{"compound": "clean, 2×1-reconstructed (001) face of silicon", "system": "band of the bend of SiH bonded to two Si and Sn (the higher in wavenumber of 2 such; one mode per cell) at the reacting site after the step SiH4(g) → SiH3* + H* (at the two atoms of one dimer (bare Si and bare Sn)), 2.4 nm² cell", "method": "rev-vdW-DF2", "remark": "not checked against measurements; the product may have lower forms", "infrared intensity per cell for polarization perpendicular to the surface [km/mol]": 0.0}
{"compound": "aqueous cleavage of the Si-C bond of SiF-CH2 at a corner of the cage Si4(CH2)6, whose other corners bear H (a cluster model of SiC) by HF", "system": "3 further explicit waters, etchant at 1 mol/L, associative path", "method": "r2SCAN-D4/SMD//B3LYP-D4", "remark": "this method missed its lab check; the change with temperature is unreliable", "per-bond log10 TST rate (rate in s⁻¹) for 1 M etchant at T = 80 °C": -12.4}
{"compound": "Σ5 (430)/(100)[001] asymmetric tilt grain boundary in bcc W", "method": "DFT-PBEsol", "remark": "the same calculation in r2SCAN missed its lab check", "grain-boundary energy, γGB [J m⁻²]": 2.708}
{"compound": "reaction Hf(OH)₂(g) + e⁻ → Hf(OH)⁺(g) + OH(g) + 2e⁻", "method": "PBE0-D3(BJ)//ωB97X-D3(BJ)", "remark": "not checked against measurements", "0 K thermochemical limit for the reaction [eV]": 11.88}
{"compound": "CpH adsorbed on Al-terminated RuAl(100)", "method": "r2SCAN+rVV10//rev-vdW-DF2", "remark": "the same calculation in rev-vdW-DF2 missed its lab check", "binding energy to the surface (negative if bound) [eV]": -1.43, "formation energy relative to CH₄(g) and H₂(g) [eV]": 5.33}
{"compound": "an adlayer of SiH3 on Si/Ti-terminated Ti5Si3(0001)", "system": "1.44 nm² cell", "method": "r2SCAN+rVV10//rev-vdW-DF2", "remark": "not checked against measurements; run without spin, with rev-vdW-DF2's change with spin added", "mean reaction energy per adsorbate for forming the adlayer from SiH₄(g) and H₂(g), at 4.2 nm⁻² [eV]": -1.42, "mean reaction energy per adsorbate for forming the adlayer from SiH₄(g) and H₂(g), at 5.6 nm⁻² [eV]": -1.17}
{"compound": "N₂H₄ on H-covered Ru(0001) (θ_H = 1 ML, fcc hollows)", "system": "coverage 0.99 per nm², intact", "method": "vdW-DF2", "remark": "not checked against measurements", "ΔE_ads (negative means binding) [eV]": -0.40}
{"compound": "interstitially O-doped Σ5 (210)[001] symmetric tilt GB in CsCl-type NiAl", "system": "1.36 solute atoms per nm²", "method": "r2SCAN + Landauer transport", "remark": "this method missed its lab check on pure metals' clean boundaries; may not be converged", "added area-specific resistance vs. the undoped boundary [fΩ m²]": 0.072, "specific resistance (resistance × area) [fΩ m²]": 0.890, "⟨R⟩, average electron reflection probability [%]": 47.5, "area-normalized Landauer conductance [×10¹⁵ S/m²]": 0.5338}